Simulation summary

Compound  Case  Theory  Remark  Result
hydroxylated α-cristobalite SiO₂(101) (single silanols, 4.9 OH/nm²)  band of the bend of OH bonded to Si (mixed with the Si-O stretch of OH bonded to Si; motion of the slab's own bonds; one mode per cell) at the reacting site before the step O-H* + Ir(EtCp)(cod) → O-Ir(cod)* + EtCpH (cod = 1,5-cyclooctadiene), simulation cell of 1.6 nm²  rev-vdW-DF2  not checked against measurements  out-of-plane IR intensity per cell 11 km/mol
amorphous InGaZnO₄ slab bearing 6.9 OH per square nanometer of surface  band of the umbrella of CH3 bonded to C (3 modes per cell) at the reacting site before the step O-H* + O-SiH2(NHtBu)* → (O)2SiH2* + tBuNH2 (earlier: SiH2(NHtBu)2 binds at O-H and loses NHtBu as tBuNH2), simulation cell of 1.2 nm²  DFT (PBEsol)  not checked against measurements; one small patch, and a learned potential made the glass; rough, from few k-points  per-cell infrared absorption intensity summed over x and y in the surface plane 70 km/mol
adsorbate-free Ru(0001)  band of the Si-H stretch of SiH bonded to three Ru (one mode per cell) at the reacting site before the step SiH3* → SiH2* + H* (earlier: SiH4 dissociates at its bond to H), simulation cell of 1.0 nm²  r²SCAN+rVV10  not checked against measurements; other bonds also changed, which the equation doesn't show  out-of-plane IR intensity per cell 31 km/mol
clean Si₀.₇₅Ge₀.₂₅(001)-2×1 slab  band of the wag of AsH2 bonded to Si (one mode per cell) at the reacting site after the step AsH3(g) → AsH2* + H* (at the two atoms of one dimer (bare Si and bare Si)), simulation cell of 2.4 nm²  DFT (PBEsol)  not checked against measurements; the product may have lower forms; rough, from few k-points  per-cell infrared absorption intensity summed over x and y in the surface plane 43 km/mol
hydroxylated anatase TiO2(001), with 4.7 terminal OH per nm²  band of the Ti-O stretch of OH bonded to Ti (the lower in wavenumber of 2 such; 3 modes per cell), 1.3 nm² cell  rev-vdW-DF2  not checked against measurements; the real surface's full reconstruction is left out  out-of-plane IR intensity per cell 41 km/mol
AlN(10-10), with one NH2 on each top Al and one H on each top N  band of the bend of NH bonded to three Al (the 4th highest in wavenumber of 4 such; one mode per cell) at the reacting site after the step N-H* + HfCl4 → N-HfCl3* + HCl, 0.9 nm² cell  DFT (PBEsol)  not checked against measurements; the product may have lower forms; rough, from few k-points  per-cell infrared absorption intensity summed over x and y in the surface plane 280 km/mol
adsorbate-free Mo(110)  band of the C-H stretch of CH3 bonded to Mo and Si (the 3rd highest in wavenumber of 3 such; one mode per cell) at the reacting site after the step SiHMe3 → SiMe3* + H*, simulation cell of 1.1 nm²  DFT (PBEsol)  not checked against measurements; the product may have lower forms  out-of-plane IR intensity per cell 0.2 km/mol
hydroxylated α-Al₂O₃(0001) (15.3 bridging OH/nm²)  band of the C-C stretch of CH2 bonded to C and Si (mixed with the rock of CH3 bonded to C; the higher in wavenumber of 2 such; one mode per cell) at the reacting site after the step O-H* + Si(nPr)Cl3 → O-Si(nPr)Cl2* + HCl, simulation cell of 1.4 nm²  DFT (PBEsol)  not checked against measurements; the product may have lower forms; rough, from few k-points  per-cell infrared absorption intensity summed over x and y in the surface plane 28 km/mol
adsorbate-free W(110)  band of the antisymmetric Ru-C stretch of CH2 bonded to C and Ru (mixed with the skeletal bend at C bonded to three C and Ru; torsion of CH3 bonded to C; 2 modes per cell) at the reacting site after the step Ru(dmbd)(CO)3 → Ru(dmbd)(CO)2* + CO* (dmbd = 2,3-dimethylbutadiene), simulation cell of 1.1 nm²  r²SCAN+rVV10  not checked against measurements; the product may have lower forms  out-of-plane IR intensity per cell 0.3 km/mol
H-passivated Si(100)-2×1 surface made up of H–Si–Si–H dimers  band of the symmetric stretch of H bonded to two B (the higher in wavenumber of 2 such; one mode per cell) at the reacting site after the step Si-H* + B2H6 → Si-B2H5* + H2, simulation cell of 1.2 nm²  rev-vdW-DF2  not checked against measurements; the product may have lower forms  out-of-plane IR intensity per cell 0.0 km/mol
bare GaN(10-10)  band of the rock of CH3 bonded to N (the 3rd highest in wavenumber of 3 such; one mode per cell) at the reacting site after the step SiMe3(NMe2) → SiMe3* + NMe2*, 1.0 nm² cell  DFT (PBEsol)  not checked against measurements; the product may have lower forms  out-of-plane IR intensity per cell 0.0 km/mol
β-Si3N4(0001) with 6.0 NH2 and 6.0 NH per nm²  band of the less bonded N-H stretch of hydrogen-bonded NH2 bonded to Hf and Si (one mode per cell) at the reacting site before the step N-HfCl2(NH2)* + NH3 → N-HfCl(NH2)2* + HCl (earlier: HfCl4 binds at N-H and loses Cl as HCl, then NH3 replaces the grafted group's Cl with NH2, releasing HCl), 1.5 nm² cell  DFT (PBEsol)  not checked against measurements; rough, from few k-points  per-cell infrared absorption intensity summed over x and y in the surface plane 200 km/mol
adsorbate-free Rh(111)  band of the symmetric Rh-Si stretch of SiH bonded to three Rh (one mode per cell) at the reacting site before the step SiH3* → SiH2* + H* (earlier: SiH4 dissociates at its bond to H), simulation cell of 1.0 nm²  rev-vdW-DF2  not checked against measurements; two H had left the Si atom beforehand, which the equation doesn't show  out-of-plane IR intensity per cell 3.9 km/mol
bare Al(111)  band of the rock of CH3 bonded to N (the 2nd highest in wavenumber of 3 such; one mode per cell) at the reacting site after the step SiMe3* → SiMe2* + Me* (earlier: SiMe3(NMe2) dissociates at its bond to NMe2), 1.1 nm² cell  DFT (PBEsol)  not checked against measurements; the product may have lower forms  out-of-plane IR intensity per cell 0.2 km/mol
bare monoclinic ZrO2(-111)  band of the umbrella of CH3 bonded to N (mixed with the antisymmetric deformation of CH3 bonded to N; antisymmetric deformation of CH3 bonded to Si; 2 modes per cell) at the reacting site after the step SiMe3(NMe2) → SiMe3* + NMe2*, 1.3 nm² cell  r²SCAN+rVV10  not checked against measurements; the product may have lower forms  out-of-plane IR intensity per cell 1.6 km/mol
adsorbate-free Ir(111)  band of the skeletal bend at N bonded to two C and two Ir (mixed with the skeletal bend at Ir bonded to 9 Ir and N; the 3rd highest in wavenumber of 3 such; one mode per cell) at the reacting site after the step Hf(NMe2)4 → Hf(NMe2)3* + NMe2*, simulation cell of 1.0 nm²  r²SCAN+rVV10  not checked against measurements; the product may have lower forms  out-of-plane IR intensity per cell 0.0 km/mol